With Boltzmann equation in PET-MAD, on a structure that the potential relaxed and DFT didn't, we obtain for RbNiIO₆ in P312, #149 (temperature: 300, grain: 50) an off-diagonal fraction κOD/κL at 300 K (phonon Boltzmann transport, MLFF) of 1.66 %, a 4ph share of the total scattering rate of heat-carrying phonons at 300 K (phonon BTE with an ML potential) of 7.3 %, a κ-weighted median phonon MFP (MLIP, BTE, 300 K) of 19.0 nm, an a-axis lattice thermal conductivity at 300 K (BTE, machine-learned potential) of 10.62 W m-1 K-1, a lattice thermal conductivity κb at 300 K from BTE calculations with an ML potential of 10.62 W m-1 K-1 and a phonon thermal conductivity along the c axis at 300 K from the BTE with an ML potential of 1.58 W m-1 K-1.
With DFT-r2SCAN, we obtain for Ba₃IrN₃ in P6₃/m, #176 a net magnetization of 0.00 μB per atom.
Calculations on the (211) surface of ZrTi3 in Pmmn with DFT-r2SCAN yield a surface formation energy of 1.97 J m⁻².
Calculations on BiMgZnAlTe₂ in P3m1, #156 with r2SCAN+rVV10 yield a calculated density of 5.17 g/cm3, an energy relative to competing phases of 36 meV per atom and a cohesive energy per atom of 2.95 eV/atom.
With DFT-r2SCAN, we obtain for KFe₂P₂ in I4/mmm, #139 a net magnetization of 0.00 μB per atom.
Calculations on TiGeO₄ in Cmmm, #65 with an optimally tuned hybrid (PBE-based) yield a tuned SR EXX fraction of 24.5 % and a position variance ⟨r²⟩ − ⟨r⟩² of the tuning Wannier function of 0.91 Å².
With DFT-r2SCAN, we obtain for rhenium triboride in P-3m1, #164 a heat of formation of -0.31 eV/atom.
Calculations on Sc₃TaN₄ in Cmmm, #65 with DFT-r2SCAN yield a highest zone-centre vibrational wavenumber excluding the longitudinal-optical (LO) shift of 623 cm-1, a minimum optical vibrational frequency of 163 cm-1 and an rms vibrational wavenumber of 407 cm-1.
Calculations on Al2O3 in R3m (temperature: 300, grain: 20) with Boltzmann equation in the hybrid HSE06 yield an average lattice thermal conductivity at 300 K from the Boltzmann transport equation (HSE06) of 16.91 W m-1 K-1, a lowest directional lattice thermal conductivity at 300 K from the Boltzmann transport equation with HSE06 of 16.67 W m-1 K-1, a κL,max/κL,min at 300 K (HSE06, BTE) of 1.04, an avg. phonon linewidth/frequency (300 K, BTE, HSE06) of 2.16 %, a fractional contribution of the wave-like channel to κph at T = 300 K (BTE, HSE06 force constants) of 2.98 % and an orientation-averaged phonon thermal conductivity at 300 K for a crystallite size of 20 nm, calculated with the HSE06 hybrid functional of 8.5 W m-1 K-1. Experiment gives Al2O3 (alumina) a thermal conductivity of 35 W/(m K).
With DFT-HSE06, we obtain for MoZnAs₂ in R3m, #160 a volume per atom of 18.2 Å^3/atom.
With DFT-r2SCAN, we obtain for SrCuTeF in P4/nmm, #129 a net magnetization of 0.00 μB per atom.
With r2SCAN, from the optical spectrum, we obtain for SrHf₂N₃ in P-3m1, #164 a plasma frequency ωp of the free electrons of 4.86 eV.